Computed values

(10-11)-oriented Cu2YMg4 surface (R-3m), thickness t = 12.2 Å
functional: DFT (PBEsol)
specific surface energy: 1.01 J/m^2

(010)-oriented In4Ag5 surface (P-1), thickness t = 9.1 Å
functional: hybrid DFT (HSE06)
remark: doubtful: it includes the strain energy of another functional's geometry
specific surface energy: 0.66 J/m^2

(010)-oriented Cs5H4Br surface (C2/m), thickness t = 9.1 Å
functional: PET-OMat-S (machine-learned potential)
specific surface energy: 0.15 J/m^2

AlB2-type HfB2 (P6/mmm), (11-20) surface, 10.9 Å film
functional: DFT (LDA)
remark: doubtful: it includes the strain energy of another functional's geometry
specific surface energy: 4.23 J/m^2

(111)-oriented Rh3Pu surface (Pm-3m), thickness t = 9.1 Å
functional: HISS
remark: doubtful: it includes the strain energy of another functional's geometry
specific surface energy: 0.94 J/m^2

(100)-oriented TlNa4I5 surface (Immm), thickness t = 9.1 Å
functional: DFT (PBEsol)
specific surface energy: 0.20 J/m^2

tin(II) sulfide (SnS) (I4/m), (110)-oriented surface, thickness t = 11.8 Å
functional: MACE-MPA-0 (machine-learned potential)
specific surface energy: 0.07 J/m^2

(010)-oriented BiInMg surface (Pnma), thickness t = 10.0 Å
functional: DFT (PBEsol)
specific surface energy: 0.50 J/m^2

(10-11)-oriented Y3Se2 surface (R-3c), thickness t = 5.7 Å
functional: DFT (r2SCAN)
specific surface energy: 0.80 J/m^2

ruthenium diboride (RuB2) (Pmmn), (100)-oriented surface, thickness t = 5.7 Å
functional: WC
remark: doubtful: it includes the strain energy of another functional's geometry
specific surface energy: 2.80 J/m^2

Y3Sc2AlN6 (C2/m), (010) surface, 9.8 Å film
functional: r2SCAN+rVV10
specific surface energy: 2.51 J/m^2

(001)-oriented FeMn2 surface (C2/c), thickness t = 9.8 Å
functional: MEAM (force field)
specific surface energy: 1.55 J/m^2

(11-20)-oriented GaPdO2 surface (R-3m), thickness t = 13.2 Å
functional: hybrid DFT (HSE06)
remark: doubtful: it includes the strain energy of another functional's geometry
specific surface energy: 1.23 J/m^2

(001)-oriented Ag4BaSb2 surface (P42/mnm), thickness t = 11.2 Å
functional: HSEsol
remark: doubtful: it includes the strain energy of another functional's geometry
specific surface energy: 0.66 J/m^2

(100)-oriented RhZrMg2 surface (I4/mmm), thickness t = 10.7 Å
functional: DFT (r2SCAN)
specific surface energy: 1.30 J/m^2

(10-10)-oriented TlAgO2 surface (R-3m), thickness t = 9.9 Å
functional: hybrid DFT (HSE06)
remark: doubtful: it includes the strain energy of another functional's geometry
specific surface energy: 1.17 J/m^2